First-principles data

elementary reaction Al(CH3)3(ads) + ZrCl4(ads) → Al(CH3)3Cl(ads) + ZrCl3(ads) on the Al-terminated (110) surface of ZrAl3 (D0_23) / rev-vdW-DF2 / length of the breaking Zr-Cl bond in the transition state: 4.41 Å / transition-state Al–Cl distance for the bond being formed: 2.51 Å / TS imaginary mode frequency with a frozen slab (absolute value): 26 cm-1 / net QTAIM charge on the adsorbate in the transition state: -1.43 e / zero-point energy correction to the forward activation energy: 0.00 eV